Computed values

We ran DFT (r2SCAN) on tetragonal PrUP2 (space group P4/mmm) and found that its ΔHf is -1.5 eV atom⁻¹.
We ran hybrid DFT (HSE06) on tetragonal Mg2SbI (space group I-42d) and found that its valence band complexity factor Nv*K* from HSE06 is 2.7, its hole mass mh along the lowest-mass direction with the HSE06 hybrid functional is 2.49 m₀, its largest eigenvalue of the HSE06 hole effective mass tensor is 2.83 m₀, its smallest HSE06 direct gap between the top two valence bands near the band edge is 0.00 eV, its assured valence-band Fermi surface complexity factor Nv*K* from HSE06 is 2.6 and its assured m*_DOS,h (HSE06) is 3.77 m₀.